Simulation summary

Fe6O5F7 [P1] | r²SCAN+U shifted to the HSE06 gap | refractive index in the long-wavelength limit 2.02 | electronic dielectric constant 4.09 | real refractive index (589 nm) 2.06 | Δn(λ → ∞) 0.267 | birefringence at a wavelength of 589 nm 0.306 | threshold energy for direct absorption of 1 per micrometer 1.80 eV